First-principles data

HSE06 gives Mn2Ge3O8 [P4332] a total magnetic moment per atom of 0.00 μB per atom.

r2SCAN gives TiNiRh2 [P4/mmm] a bulk modulus of 230 GPa.

r²SCANh predicts that La8AgGa15O36 [P2] has a calculated electronic band gap Eg with SOC included of 2.15 eV, a ρ of 5.98 g/cm³ and a formation energy ΔEcp relative to the most competing phases of 87 meV/atom.

r2SCAN gives AgTaTeO6(0001) surface [P312] a γ_surf of 0.31 J m-2.